Computed values

r2SCAN gives a (131)-oriented Sc₅Te₆ surface [C2/m, monoclinic] a specific surface energy of 0.4 J/m².

r2SCAN predicts that the (331) surface of pyrochlore Y2Ge2O7 [Fd-3m] (remark: may be polar) has a specific surface energy of 1.6 J/m².